Crystal  System  Method  Remark  log10 of the forward rate per vacant site (s⁻¹) from the gas at a reactant partial pressure of 1 Torr and 25 °C  log10 of the forward rate per vacant site (s⁻¹) from the gas at a reactant partial pressure of 1 Torr and 250 °C  log10 of the forward rate per vacant site (s⁻¹) from the gas at a reactant partial pressure of 1 Torr and 600 °C
Si(111) surface with each topmost Si atom bonded to one H atom  etch step (*Si)GeH2(OH) + H2O(g) → *SiH + GeH2(OH)2(g) (H2O breaking the last Ge-Si back bond), computational cell spanning 1.15 nm² in the surface plane  transition-state theory on RPBE//r²SCAN+rVV10  r2SCAN+rVV10 missed its lab check on barriers; the reference surface relaxed to a lower form  -25.2  -13.4  -7.0